First-principles data

cubic scandia (Ia-3), H–vacancy defect pair (H_i–V_O), charge -1, atom: O with 4 Sc at 2.02 to 2.12 Å, 2.3 Å from the defect; HSE06 ΔSCF on r²SCAN geometries (remark: such values missed their lab check); core-level O 1s binding-energy shift (relative to the perfect crystal) -0.45 eV
the reaction Al(hfac)(CH3)* → Al(hfac)* + CH3* on Al/Cu-terminated η2-CuAl(001) (axes b < c < a), hfac: hexafluoroacetylacetonate; harmonic transition-state theory on RPBE//rev-vdW-DF2; log10 of the forward rate constant in s⁻¹ (200 °C) 1.2; log10 of the forward rate constant in s⁻¹ (300 °C) 3.2; log10 of the forward rate constant in s⁻¹ (400 °C) 4.6; log10 of the backward rate constant in s⁻¹ (300 °C, per site at unit coverages) 8.6
indium zinc oxide (amorphous, 2 In per 1 Zn), O atom (bonded to 3 In at 2.05 to 2.09 Å), pristine, quenched model 7; r2SCAN (remark: such values missed their lab check; a learned potential made the glass); quadrupole coupling C_Q of ¹⁷O 3.00 MHz; field-gradient asymmetry η 0.62
clean AlN(10-10), recoil ejection of Al from the surface, momentum imparted along the outward normal to Al lying 0.76 Å below the uppermost atom and held to the surface by 4 Al-N bonds, 0.93 nm² surface cell at 0 K; r²SCAN molecular dynamics (remark: not checked against measurements; from the kinematics of one elastic head-on hit from behind, so not a sputtering threshold); minimum He ion energy to give the threshold recoil 38.0 eV; minimum Ne ion energy to give the threshold recoil 17.5 eV; minimum Ar ion energy to give the threshold recoil 17.8 eV; minimum Kr ion energy to give the threshold recoil 23.2 eV; minimum Xe ion energy to give the threshold recoil 30.2 eV; minimum electron energy to give the threshold recoil 179 keV
gas-phase protolysis Si(CH3)4 + CH3C(O)OH → Si(CH3)3(OC(CH3)(O)) + CH4; r²SCAN-D4//ωB97X-D3(BJ); reaction enthalpy at 298 K -109.7 kJ/mol
reaction iPr-amd* → CH3CH(CH3)NCCH3* + CH3CH(CH3)N* on Al-terminated NiAl(100), iPr-amd: N,N'-diisopropylacetamidinate; r²SCAN+rVV10//rev-vdW-DF2 (remark: not checked against measurements); reaction energy (each species adsorbed separately) -0.46 eV
zinc-blende ZnS (F-43m), B replacing S (B_S); HSE06; emission width at 300 K (hole capture at charge -1) 0.43 eV
luzonite-type Ga3AlAs4, Bi on Al's site, an ordered alloy; HSE06; distance from the Bi atom to its nearest neighbour, As (charge +2) 2.66 Å; displacement of the Bi atom from the lattice site (charge +2) 0.00 Å; distance from the Bi atom to its nearest neighbour, As (charge +1) 2.72 Å; displacement of the Bi atom from the lattice site (charge +1) 0.01 Å
step in which adsorbed CH2CHO and adsorbed O react to give adsorbed CH2CO and adsorbed OH on Pt(111); harmonic transition-state theory on RPBE//rev-vdW-DF2; log10 of the forward rate constant in s⁻¹ (200 °C, per site at unit coverages) 3.7; log10 of the forward rate constant in s⁻¹ (300 °C, per site at unit coverages) 5.4; log10 of the forward rate constant in s⁻¹ (400 °C, per site at unit coverages) 6.7; log10 of the backward rate constant in s⁻¹ (300 °C, per site at unit coverages) -1.6
reaction Co(iPr-amd)2* → Co(CH3CH(CH3)NC(CH3)NC(CH3)CH3)(iPr-amd)* + H* on Co/Si-terminated CoSi(100) precovered with 3.8 I per nm², 1.56 nm² cell, iPr-amd: N,N'-diisopropylacetamidinate; harmonic transition-state theory on rev-vdW-DF2 (remark: this method missed its lab check on clean surfaces' barriers; the program warned about an electronic state; the search may have missed a lower arrangement of the layer; may be too fast, as any rise to the separated fragments isn't counted); log10 of the forward rate constant in s⁻¹ (200 °C) 4.2; log10 of the forward rate constant in s⁻¹ (300 °C) 5.5; log10 of the forward rate constant in s⁻¹ (400 °C) 6.5
monoclinic hafnia (P2_1/c), Ca–C defect pair (Ca_Hf–C_O), charge 0, spin 1, on the O site with 3 Hf at a mean 2.08 Å, about C1 symmetry, nucleus: O with 3 Hf at 2.02 to 2.10 Å, 2.67 Å from the atom with the most spin; DD-PBE0 on HSE06 geometries; isotropic ¹⁷O hyperfine coupling a -11.0 MHz; axial ¹⁷O hyperfine coupling b (A∥ = a + 2b) -4.01 MHz; net spin on the atom (in its Voronoi cell) 0.052 electrons
interstitial O in amorphous Ga-Zn oxide (Ga:Zn = 2:1); DD-PBE0 (remark: a learned potential made the glass; not checked against measurements; it may sooner change its charge at most sites; a lower hop is often missed); standard deviation over sites of the lowest single-hop barrier (charge 0, the O-O bond passes to another pair of O) 0.24 eV
non-crystalline In–Ga–Zn oxide with [In]:[Ga]:[Zn] = 1:3:2, O atom (neighbours Ga at 1.84 Å (which has 3 O), Ga at 1.88 Å (4 O), Zn at 2.02 Å (4 O); 3.26 Å from the defect) at an O vacancy with one H 3.9 Å away (charge 0; as H on metal; the missing O was bonded to 2 Ga and 1 Zn; the metals nearest to the vacant site are Zn at 1.4 Å, Ga at 1.9 Å, Ga at 2.3 Å, Zn at 3.1 Å and Zn at 3.7 Å); LAK on r²SCAN geometries (remark: not checked against measurements; a learned potential made the glass; this form is never the stable one in HSE06); isotropic ¹⁷O hyperfine coupling -36.8 MHz; principal ¹⁷O hyperfine value (smallest in size) -26.0 MHz; principal ¹⁷O hyperfine value (middle in size) -26.5 MHz; principal ¹⁷O hyperfine value (largest in size) -57.8 MHz
baddeleyite (zirconium dioxide), Ag replacing Zr (Ag_Zr), charge 0, spin 1/2, about C1 symmetry, nucleus: O with 3 Zr at 2.08 to 2.18 Å and 1 O at 2.36 Å, 2.36 Å from the atom with the most spin; HSE06 (remark: a lower, rearranged state exists); net p spin on the atom (in its PAW sphere) 0.154 electrons
nitrogen dangling bond with three Ga neighbours plus an added F atom, near the interface of a HfO2 on GaN(0001) stack, 1.2 Å inside GaN from interface 2, HfO2/GaN on the (000-1) N face; HSE06 (remark: one site in one model; the site was built around H, so may be tight; a lower structure may be missing; the passivant also bonds to other atoms; not checked against measurements); binding energy (positive if bound) relative to a free F atom (charge 0 before and after) 2.24 eV; binding energy (positive if bound) relative to a free F atom (Fermi level at the VBM of GaN) 2.24 eV
indium gallium oxide (amorphous, 1 In per 2 Ga), O atom (bonded to 1 In and 2 Ga; 2.81 Å from the defect) at an O vacancy holding two H (charge +2; as one H on metal and a hydroxyl; the missing O was bonded to 3 Ga; nearest metals Ga at 2.0 Å, Ga at 2.1 Å, Ga at 2.3 Å, Ga at 2.8 Å and Ga at 3.1 Å); HSE06 on r²SCAN geometries (remark: such values missed their lab check; a learned potential made the glass); quadrupole coupling C_Q of ¹⁷O 6.18 MHz